Simulation summary

According to MACE-MPA-0 (machine-learned potential), CdSc2O (R3m, no. 160) has a B_0 of 111 GPa. At the GGA-PBEsol level, Pb2CGe (P63mc, no. 186) shows a B_0 of 57 GPa. According to PET-OMAD-S (machine-learned potential), GaAl2BSb4 (Pm, no. 6) has a B_0 of 58 GPa. At the HSE03 level, CaNi2LiZn2 (P-3m1, no. 164) shows a B_0 of 58 GPa. According to MACE-MPA-0+D3(BJ) (machine-learned potential), CdHgZn5S7 (R3m) has a B_0 of 71 GPa. According to GGA-PBEsol, MgHg2Se2Te (Imm2, no. 44) has a B_0 of 46 GPa. According to PET-OMat-S (machine-learned potential), KAgAu2Se2 (C2/m, no. 12) has a B_0 of 11 GPa. At the MACE-MPA-0 (machine-learned potential) level, Ag2AlGaS3Te (P1, no. 1) shows a B_0 of 47 GPa. According to GGA-PBEsol, Th4N4ClF3 (Cm, no. 8) has a B_0 of 53 GPa. According to rVV10, ZrGe3S2Se6 (Pm) has a B_0 of 29 GPa. According to GGA-PBEsol, NbRuIr2 (P4/mmm, no. 123) has a B_0 of 331 GPa. According to PET-OMat-S (machine-learned potential), MoIrGeSi (P4mm, no. 99) has a B_0 of 204 GPa. According to SevenNet-0 (machine-learned potential), ScTiP2 (P4/mmm, no. 123) has a B_0 of 118 GPa. At the GGA-PBEsol level, Na2HgSnSeS3 (P1, no. 1) shows a B_0 of 27 GPa. At the GGA-PBEsol level, LuGa2N3 (Imm2, no. 44) shows a B_0 of 160 GPa. According to PET-OMat-S (machine-learned potential), Y3ScC2Se2 (P3m1) has a B_0 of 100 GPa.